Calculated properties

monoclinic InGa2As2Sb [Cm], (010)-oriented surface, 10.5 Å thick
functional: r²SCAN+D4
surface energy: 0.7 J/m²

ZrNbRuC [P-6m2], (11-20) surface, 7.8 Å film
functional: GGA-PBEsol
surface energy: 2.4 J/m²